Simulation summary

According to DFT-r2SCAN, CsGa7 in R-3m, #166 has a formation energy from the elements of -0.16 eV atom⁻¹.

According to DFT-r2SCAN, Y6Ag5Ga in Cmmm, #65 has a formation energy from the elements of -0.39 eV atom⁻¹.

According to r2SCAN+rVV10, Fr2PtO2 in I4/mmm has a formation energy from the elements of -1.13 eV atom⁻¹.

At the r2SCAN+rVV10 level, C4H12I5N in C2/c, #15 shows a formation energy from the elements of -0.18 eV atom⁻¹.

According to DFT-r2SCAN, NaRaH3 in Pm-3m, #221 has a formation energy from the elements of -0.44 eV atom⁻¹.

At the DFT-r2SCAN level, MgMo2Rh3 in P4/mmm, #123 shows a formation energy from the elements of -0.27 eV atom⁻¹.

According to DFT-r2SCAN, CmAsO3 in P21/m has a formation energy from the elements of -2.48 eV atom⁻¹.

According to DFT-r2SCAN, LaCeNiSe4 in P2_1/m, #11 has a formation energy from the elements of -1.67 eV atom⁻¹.

According to DFT-r2SCAN, LaAu9In2 in R-3m has a formation energy from the elements of -0.28 eV atom⁻¹.

At the r2SCAN+rVV10 level, Ba6IrS2Br3 in C2/m, #12 shows a formation energy from the elements of -1.83 eV atom⁻¹.

At the DFT-r2SCAN level, Ca2RuZn3 in R-3m shows a formation energy from the elements of -0.26 eV atom⁻¹.

At the r2SCAN+U level, Li2TiVO4 in P2/m shows a formation energy from the elements of -2.69 eV atom⁻¹.